DFT results

Within DFT (r2SCAN), the (110) Li$_3$PSe$_4$ surface (No. 31) is found to have a surface energy of 0.21 J/m2.